Simulation summary

r²SCAN+rVV10 run on Sr₃TaO₆ [P2₁/c, monoclinic] finished: modulus of elasticity in shear = 47 GPa, Young's modulus of elasticity = 123 GPa
r2SCAN meta-GGA run on Hf₃TaGa₂ [Fmm2, orthorhombic] finished: modulus of elasticity in shear = 89 GPa, Young's modulus of elasticity = 221 GPa
r²SCAN+U run on Sc₂Ti₂O₇ [Fd-3m, cubic] finished: modulus of elasticity in shear = 108 GPa, Young's modulus of elasticity = 277 GPa
r2SCAN meta-GGA run on V₂WOs [Fm-3m, cubic] finished: modulus of elasticity in shear = 141 GPa, Young's modulus of elasticity = 364 GPa
r2SCAN meta-GGA run on NaSrZrSbO₆ [F-43m, cubic] finished: modulus of elasticity in shear = 103 GPa, Young's modulus of elasticity = 257 GPa
r2SCAN meta-GGA run on Ca₅Rh [Pnma, orthorhombic] finished: modulus of elasticity in shear = 14 GPa, Young's modulus of elasticity = 35 GPa
r2SCAN meta-GGA run on SmMn₆Sn₆ [P6/mmm, hexagonal] finished: modulus of elasticity in shear = 47 GPa, Young's modulus of elasticity = 114 GPa
r²SCAN+rVV10 run on (H₃O)₄AgHfF₁₂ [P-1, triclinic] finished: modulus of elasticity in shear = 10 GPa, Young's modulus of elasticity = 25 GPa
r²SCAN+rVV10 run on SrGaGe [P6₃/mmc, hexagonal] finished: modulus of elasticity in shear = 42 GPa, Young's modulus of elasticity = 99 GPa
r²SCAN+rVV10 run on In₃Se₂S₂ [R-3m, rhombohedral] finished: modulus of elasticity in shear = 19 GPa, Young's modulus of elasticity = 50 GPa
r²SCAN+rVV10 run on AgCd7Sn8Sb8As8 [P1] finished: modulus of elasticity in shear = 18 GPa, Young's modulus of elasticity = 49 GPa
r2SCAN meta-GGA run on Ta₃SiTe₆ [Pnma, orthorhombic] finished: modulus of elasticity in shear = 20 GPa, Young's modulus of elasticity = 50 GPa
r2SCAN meta-GGA run on Mg₂CdO₃ [P-3m1, trigonal] finished: modulus of elasticity in shear = 90 GPa, Young's modulus of elasticity = 227 GPa
r2SCAN meta-GGA run on Sc₃Rh₂In₃ [P-62m, hexagonal] finished: modulus of elasticity in shear = 40 GPa, Young's modulus of elasticity = 107 GPa
r²SCAN+rVV10 run on PrBeN [Cmcm, orthorhombic] finished: modulus of elasticity in shear = 72 GPa, Young's modulus of elasticity = 178 GPa
DFT-LDA run on CuAl₅ [P4/mmm, tetragonal] finished: modulus of elasticity in shear = 34 GPa, Young's modulus of elasticity = 92 GPa
r²SCAN+U run on CuMnVO₄ [Cmcm, orthorhombic] finished: modulus of elasticity in shear = 43 GPa, Young's modulus of elasticity = 116 GPa
r2SCAN meta-GGA run on Fe₂Ni₃ [C2/m, monoclinic] finished: modulus of elasticity in shear = 74 GPa, Young's modulus of elasticity = 197 GPa
r2SCAN meta-GGA run on CaRhGe₃ [I4mm, tetragonal] finished: modulus of elasticity in shear = 33 GPa, Young's modulus of elasticity = 88 GPa
r2SCAN meta-GGA run on Ag₇SeS₃ [Cm, monoclinic] finished: modulus of elasticity in shear = 9 GPa, Young's modulus of elasticity = 25 GPa
r²SCAN+U run on Li16Fe8CrB7O32 [P1] finished: modulus of elasticity in shear = 47 GPa, Young's modulus of elasticity = 124 GPa
r2SCAN meta-GGA run on HfNb₅C₄ [C2/m, monoclinic] finished: modulus of elasticity in shear = 116 GPa, Young's modulus of elasticity = 298 GPa
r²SCAN+U run on alpha-ZnMoO₄ finished: modulus of elasticity in shear = 27 GPa, Young's modulus of elasticity = 73 GPa
r²SCAN+rVV10 run on Sc₁₁Ge₁₀ [I4/mmm, tetragonal] finished: modulus of elasticity in shear = 59 GPa, Young's modulus of elasticity = 147 GPa
r2SCAN meta-GGA run on LiSr4B3N6 [Im-3m] finished: modulus of elasticity in shear = 43 GPa, Young's modulus of elasticity = 109 GPa
r2SCAN meta-GGA run on Ra₃In₄O₉ [R-3m, rhombohedral] finished: modulus of elasticity in shear = 51 GPa, Young's modulus of elasticity = 134 GPa
DFT (PBEsol) run on AlHf3N2 [P63/mmc] finished: modulus of elasticity in shear = 135 GPa, Young's modulus of elasticity = 327 GPa
r²SCAN+rVV10 run on CrGa15Si8Te8 [C2] finished: modulus of elasticity in shear = 31 GPa, Young's modulus of elasticity = 78 GPa
r2SCAN meta-GGA run on Li₅InSn [R3m, rhombohedral] finished: modulus of elasticity in shear = 24 GPa, Young's modulus of elasticity = 57 GPa
r2SCAN meta-GGA run on Sm₈Pd₇ZnSb₁₆ [I-4m2, tetragonal] finished: modulus of elasticity in shear = 29 GPa, Young's modulus of elasticity = 78 GPa
r2SCAN meta-GGA run on L21 Co₂TiGa finished: modulus of elasticity in shear = 110 GPa, Young's modulus of elasticity = 274 GPa
r²SCAN+rVV10 run on alpha-Sn finished: modulus of elasticity in shear = 26 GPa, Young's modulus of elasticity = 65 GPa; vs lab value: Sn (I41/amd): shear modulus = 20.8 GPa, Young's modulus = 44.3 GPa (298 K)